Calculated properties

BC4CuN4 (P-43m, #215), Ni substituting for Cu (Ni(Cu)), 1-in-4 replacement by TASK → net spin magnetization integrated over the cell 1.005 μB, largest on-site spin moment 1.040 μB
vanadium aluminum germanide V8AlGe2 (C2/m, #12), (110) slab, 7.9 Å slab by hybrid DFT (HSE06) → electron work function 3.92 eV
CaMgAl (P-62m), (10-10) surface, 20.3 Å film by hybrid DFT (HSE06) → calculated energy band gap 0.00 eV
ordered In0.375Ga0.125Al0.5As (Pm, #6), neutral vacant Al site (Vac(Al)) (site 1 of 4), 32 atoms per supercell by DFT (r2SCAN) (remark: doubtful: the moment doesn't fit the electron count, so bands are partly filled on this k-mesh) → net spin magnetization integrated over the cell 1.111 μB, largest on-site spin moment 0.364 μB
(10-10) ordered In0.5Ga0.5O surface (R-3m, #166), 3.5 Å slab by r2SCAN+D4 → electron work function 5.27 eV
Ba2SrWO6 (C2/m), (010) surface, 9.0 Å film by r2SCAN+D3(BJ)-ATM → surface energy γ 1.17 J/m²
CSi3Sn (R3m, #160) by DFT (r2SCAN) → density of electronic states g(E) within roughly 0.4 eV on either side of the Fermi level 0.131 states/eV per atom
TiMnS4 (C2/m) by r2SCAN+rVV10 → lattice constant a 12.80 Å, b-axis lattice constant 3.377 Å, length of lattice vector c 5.812 Å, ρ_calc 3.409 g cm⁻³, ⟨d_NN⟩ 2.361 Å, average distance d_avg from Ti to the 6 nearest atoms 2.412 Å
MgO (Fm-3m), As substituting for Mg, 1 in 27 by DFT (LDA) (remark: doubtful: it includes the strain energy of another functional's geometry) → substitutional energy 8.29 eV
FIPb (P4/nmm, #129), ultrathin sheet, 1L by hybrid DFT (HSE06) → electron affinity χ 3.95 eV
zinc telluride ZnTe (P63mc, #186), (10-10) slab, 7.4 Å slab by DFT (LDA) (remark: doubtful: it includes the strain energy of another functional's geometry) → surface energy γ 0.43 J/m²; vs measured: ZnTe (F-43m): surface energy 0.56 J/m² ((110) face, fracture energy, fracture experiments)
Na-Ba-Hg-Bi compound NaBaHgBi (F-43m, #216), (110) slab, 8.5 Å slab by DFT (r2SCAN) → calculated energy band gap 0.50 eV